Simulation summary

| compound | symmetry | system | theory | theoretical bandgap [eV] | experimental value |
|---|---|---|---|---|---|
| L10 NiPt | No. 123 | - | r²SCAN+SOC | 0.00 | Pt0.5Ni0.5 (alloy, disordered fcc, Fm-3m): band gap 0 eV (a metal, no gap) |
| trigonal Hf3C2N | No. 164 | - | r2SCAN | 0.00 | - |
| trigonal ZnAl2GeO6 | No. 164 | - | rev-vdW-DF2 | 0.00 | - |
| monoclinic Ca2HgO2I2 | No. 12 | - | HSE06 | 3.28 | - |
| In3GaPAs3 | Cm | +1% biaxial strain in the (001) plane | GW (G₀W₀@r²SCAN) | 0.49 | - |
| rhombohedral Hf2InN | No. 166 | - | HSE06 | 0.00 | - |
| monoclinic K6GaBAs4 | No. 5 | - | PBEsol | 1.08 | - |
| monoclinic InGa3Te2Se2 | No. 8 | -2% uniaxial strain parallel to [010] | r²SCAN+D3(BJ) | 0.70 | - |
| h-BN | P63/mmc | - | GW (G₀W₀@PBE) | 5.09 | band gap 5.9 eV (hexagonal, direct) |
| hexagonal ordered Si0.5Sn0.5 | No. 186 | - | HSE06 | 0.78 | - |
| monoclinic YScO4 | No. 8 | +0.5% (001) biaxial strain | HSE06 | 5.41 | - |
| tetragonal Cu2AuAl | No. 123 | - | HSE12s | 0.00 | - |
| hexagonal OsO2F4 | No. 169 | (0001)-plane biaxial strain: +1.5%, cell clamped out of plane | DD-RSH-CAM | 6.18 | - |
| rhombohedral BGa3Al3Sb7 | No. 160 | - | HSE06 | 0.00 | - |
| tetragonal Au4Cu3Zn | No. 139 | - | HSE06 | 0.00 | - |
| tetragonal HgGa2Se4 (mercury gallium selenide) | No. 82 | cell parameters taken from HgGa2S4 | GLLB-SC | 2.02 | unstrained HgGa2Se4 (defect chalcopyrite, I-4): band gap 1.95 eV (298 K) |